Computed values

crystal, case, functional, remark, ⁶⁹Ga isotropic hyperfine coupling [MHz], ⁶⁹Ga anisotropic hyperfine parameter b (A∥ = a + 2b) [MHz]
alpha-GaN, "complex of a P-on-N substitution and a P-on-N substitution (PN–PN), charge +1, spin 1/2, about Cs symmetry, nucleus: Ga with 4 N at 1.93 to 1.95 Å, 5.04 Å from the atom with the most spin, mean of 2 alike", PBEsol on HSE06 geometries, this charge is never the stable one; the isotropic part lacks core polarization, 9.27, 3.18